According to PBEsol, neutral V_Mg in Al2Mg (Fd-3m, No. 227) (48-atom cell) has an electronic DOS in a window of about ±0.4 eV centered on the Fermi energy of 0.436 states/eV per atom.

According to WC, C_N (next to 6 In) in In3YN4 (Pm-3m, No. 221) (25% C) has an electronic DOS in a window of about ±0.4 eV centered on the Fermi energy of 0.376 states/eV per atom.

At the r2SCAN level, neutral V_Hf in Co7Hf4Ge6 (Im-3m, No. 229) (34-atom cell) shows an electronic DOS in a window of about ±0.4 eV centered on the Fermi energy of 0.422 states/eV per atom.

At the PBE level, ZrNi4As2 (P42/mnm) shows an electronic DOS in a window of about ±0.4 eV centered on the Fermi energy of 0.728 states/eV per atom.

At the rVV10 level, neutral W_Te (site 6 of 8) in ordered W0.5Mo0.5Te2 (Pm, No. 6) (24-atom cell) shows an electronic DOS in a window of about ±0.4 eV centered on the Fermi energy of 0.362 states/eV per atom.

According to PBEsol, Al_Hg (site 3 of 3) in ordered Sr1.5Ca1.5Hg2 (Amm2, No. 38) (12.5% Al) has an electronic DOS in a window of about ±0.4 eV centered on the Fermi energy of 0.884 states/eV per atom.

According to GFN1-xTB (tight binding), Si5C3Ge2 (Cm) has an electronic DOS in a window of about ±0.4 eV centered on the Fermi energy of 0.112 states/eV per atom.

At the GFN1-xTB (tight binding) level, MoW2NbS8 (P-6m2, No. 187) (remark: doubtful: it relaxed to a cell whose proportions differ from the given one's by over 8%) shows an electronic DOS in a window of about ±0.4 eV centered on the Fermi energy of 0.242 states/eV per atom.